First-principles data

## otherwise H-terminated Si(110), band of the bend of GeH bonded to Ge and two Si (2 modes per cell) at the reacting site before the step GeH3* → GeH* + H2(g) (at two bonded surface atoms (Ge-GeH3 and Ge-H)), computational cell 1.3 nm² in area
GGA-PBEsol results
remark: not checked against measurements; rough, from few k-points
IR intensity per cell summed over both in-plane directions: 490 km/mol

## α-cristobalite SiO2(101) with 4.9 single silanols per nm², band of the skeletal bend at CH bonded to two C and Ru (mixed with the bend of CH bonded to two C and Ru; skeletal bend at Ru bonded to five C and two O; the higher in wavenumber of 2 such; one mode per cell) at the reacting site after the step O-H* + RuCp2 → O-Ru(C5H5)* + CpH, 1.6 nm² cell
GGA-PBEsol results
remark: not checked against measurements; the product may have lower forms; rough, from few k-points
IR intensity per cell summed over both in-plane directions: 14 km/mol